crystal, case, functional, remark, ΔBE(Ni 2p3/2) vs. the substrate peak [eV]
"bare (010) surface of NiSi (space group Pnma, b < a and b < c)", "surface Ni atom (bonded to 4 Si, and to C and Ni of the adsorbate; 0.3 Å above the adsorbate-free surface's top heavy atom) beside reacted Ni(CO)4 (split into C3NiO3 (on Ni and Si) and CO (on Ni)), surface coverage 0.89 nm⁻²", PBEsol ΔSCF on r2SCAN+rVV10 geometries, "its lab check passed, but had no case like this; the thin slab distorts; the surface is metastable, as it has a lower form; other products may be lower", -0.18